DFT results

RbOsF₆ (space group R-3m, No. 166) by HSE12 => mean atomic volume 17.6 Å³/atom
Cd4Se2STe (space group Cmmm) by SevenNet-l3i5 (machine-learned potential) (remark: without LO-TO splitting) => top zone-centre optical mode 183 1/cm
Sb2Se2Te (space group R-3m), at 3 GPa by r2SCAN+D3(BJ) => relative volume variation -6.504 %
Mn₂C (space group I4/mcm, No. 140) by PET-OMat-S (machine-learned potential) (remark: without LO-TO splitting) => top zone-centre optical mode 506 1/cm